Simulation summary

Task: estimate the DFT (r2SCAN) result for a Zn atom (bonded to 5 O; 2.06 Å from the defect) at an O vacancy holding one H (charge -1; as H on metal; the missing O was bonded to 2 In and 2 Zn; nearest metals Ga at 1.6 Å, In at 1.6 Å, Zn at 2.1 Å, Ga at 3.2 Å and Zn at 3.4 Å) in amorphous In-Ga-Zn oxide (In:Ga:Zn = 3:1:1) (remark: such values missed their lab check; a learned potential made the glass; it may ionize in a larger cell; metals trap two of the electrons, and in HSE06 such forms are almost never as stable as charge +1).
Answer: quadrupole coupling C_Q of ⁶⁷Zn -35.5 MHz and field-gradient asymmetry η 0.48

Task: estimate the detailed balance with unit sticking on r²SCAN+rVV10//rev-vdW-DF2 result for the CH3CCH/TiSi2(021) adsorption system (C49 phase, Si outermost layer, axes ordered a < c < b) (remark: the same calculation in rev-vdW-DF2 missed its lab check on binding energies).
Answer: log10 of the desorption rate constant in s⁻¹ (200 °C) -7.2, log10 of the desorption rate constant in s⁻¹ (300 °C) -2.9 and log10 of the desorption rate constant in s⁻¹ (400 °C) 0.2

Q: What does LAK on r²SCAN geometries give for an O atom (bonded to 2 Ga and 1 Zn; 3.07 Å from the defect) at an O vacancy (charge +2; the missing O was bonded to 1 In, 1 Ga and 1 Zn; nearest metals In at 2.3 Å, Zn at 2.4 Å, Ga at 2.8 Å, In at 3.1 Å and Ga at 3.4 Å) in low-density a-InGaZnO4 model with ρ = 5.24 g·cm⁻³ (remark: such values missed their lab check; a learned potential made the glass)?
A: The quadrupole coupling C_Q of ¹⁷O is 4.66 MHz.

Q: What does RPBE//rev-vdW-DF2 give for the reaction Al(CH2CHCH2)I* → AlI* + CH2CHCH2* on Al/Ir-terminated IrAl(110) (remark: this method puts whole depositions too far uphill)?
A: The reaction energy (each species adsorbed separately) is -0.52 eV.

Q: What does HSE06 on r²SCAN geometries (VASP) give for Te_As at the ISF on the (111) plane in GaAs (F-43m) (q = +1, with respect to the same defect in the bulk on the polar fault's low-energy side) (remark: not checked against measurements; uncertain by about 0.005 eV from the potential step across the fault)?
A: The site energy (0.4 Å from the fault's middle towards the anion face, in hexagonal stacking) is -0.038 eV and the site energy (2.9 Å from the fault's middle towards the cation face, in hexagonal stacking) is -0.028 eV.

Q: What does PBE0-D3(BJ)//ωB97X-D3(BJ) give for the gas-phase dissociative electron attachment e⁻ + 1-C4F8 → C2F5 + C2F3⁻ (parent molecule: octafluoro-1-butene) (remark: not checked against measurements)?
A: The thermochemical threshold energy at 0 K is 2.24 eV.

Q: What does r²SCAN+rVV10 give for restructured a-SiO2 terminated by free OH after adsorption of 2.8 HCl molecules per nm² (1.45 nm² surface cell) (remark: a rebuilt layer, which a real surface needn't reach; one patch of a glass that a learned potential made)?
A: The mean Bader charge before the modification (surface O bonded to 1 H of the added atoms) is -1.59 e, the mean Bader charge after the modification (surface O bonded to 1 H of the added atoms) is -1.38 e, the mean length of the intact back bonds to Si before the modification (surface O bonded to 1 H of the added atoms) is 1.650 Å and the mean length of the intact back bonds to Si after the modification (surface O bonded to 1 H of the added atoms) is 1.626 Å.

Q: What does a mean-field microkinetic model on rev-vdW-DF2 (worse than guessing on published processes) give for thermal ALD of Mo on Mo(110) using bis(ethylbenzene)molybdenum followed by H2O2 (doses: 10 Pa for 2 s then 100 Pa for 10 s, with 5 s purges, PhEt: ethylbenzene) (remark: this model missed its lab check; the model has no sink for the precursor's carbon, so any that stays limits growth; saturation is unsure, as dense layers rebuild the surface; no growth of Mo, with solid MoO2 favoured; that may be false, as this functional puts deposition too far uphill)?
A: The net Mo growth per cycle (100 °C) is 0.00 atoms/nm².

Task: estimate the DFT (PBEsol) result for Al3Ru4B2 (P4/mmm) (crystal structure from r2SCAN).
Answer: ballistic conductance per area (across the (001) plane) 0.449 ×10¹⁵ S/m², ballistic conductance per area (across the (100) plane) 0.269 ×10¹⁵ S/m², ballistic conductance per area (across the (110) plane) 0.278 ×10¹⁵ S/m², ballistic conductance per area (across the (101) plane) 0.435 ×10¹⁵ S/m² and ballistic conductance per area (across the (111) plane) 0.422 ×10¹⁵ S/m²

Task: estimate the CCSD(T)//ωB97X-D3(BJ) result for the gas-phase ligand exchange TiCpCl3 + BH3 → TiHCpCl2 + BH2Cl (remark: not checked against measurements).
Answer: reaction enthalpy at 298 K 53.7 kJ/mol

Q: What does dielectric-dependent range-separated hybrid r²SCAN give for N adatom on free-standing phosphorene (remark: the same atoms are lower as another defect; such values missed their lab check)?
A: The transition level above valence band (+1/0) is 0.69 eV, the transition level below conduction band (+1/0) is 1.46 eV, the transition level relative to the vacuum level (+1/0) is -5.07 eV, the transition level above valence band (0/-1) is 1.24 eV, the transition level below conduction band (0/-1) is 0.91 eV and the transition level relative to the vacuum level (0/-1) is -4.52 eV.

Task: estimate the rev-vdW-DF2 result for solid Ir(nbd)(C5H5) (ordered model of a disordered molecular solid, space group C2/c, 8 formula units in the primitive cell, assumed isostructural with the cobalt analog).
Answer: density 2.517 g/cm³ and lattice constant along the unique axis 5.756 Å